First-principles data

CuRh2O4 [Pnma]
functional: r2SCAN+U
magnetic moment per atom: 0.00 μB per atom

NiCu2GeP4 [P21]
functional: r2SCAN+rVV10
magnetic moment per atom: 0.00 μB per atom

cubic MgTi$_{3}$O$_{6}$ [Ia$\bar{3}$, #206]
functional: r2SCAN meta-GGA
remark: the magnetic order is undecided
magnetic moment per atom: 0.18 μB per atom

K3SrNb2Mo2O12 [C2/c]
functional: r2SCAN meta-GGA
magnetic moment per atom: 0.00 μB per atom

orthorhombic CoZrRuO$_{6}$ [Pna2$_{1}$, #33]
functional: r2SCAN+U
magnetic moment per atom: 0.00 μB per atom

Nb2V5MnSiB4 [P4cc]
functional: r2SCAN meta-GGA
remark: the magnetic order is undecided
magnetic moment per atom: 0.04 μB per atom

rhombohedral Cr$_{2}$Cu$_{5}$Ga$_{3}$ [R3m, #160]
functional: r2SCAN meta-GGA
magnetic moment per atom: 0.00 μB per atom

Sc2SnTe5 [C2/m]
functional: r2SCAN+rVV10
magnetic moment per atom: 0.00 μB per atom

orthorhombic CoRhGe [Pnma, #62]
functional: r2SCAN meta-GGA
magnetic moment per atom: 0.50 μB per atom

orthorhombic NbMoO$_{2}$ [Cmc2$_{1}$, #36]
functional: r2SCAN meta-GGA
remark: the magnetic order is undecided
magnetic moment per atom: 0.18 μB per atom

orthorhombic FeRhSi [Pnma, #62]
functional: r2SCAN meta-GGA
remark: the magnetic order is undecided
magnetic moment per atom: 0.00 μB per atom

tetragonal Ba$_{3}$Sc$_{2}$Cr$_{2}$Si$_{2}$O$_{5}$ [I4/mmm, #139]
functional: SCAN
remark: the magnetic order is undecided
magnetic moment per atom: 0.43 μB per atom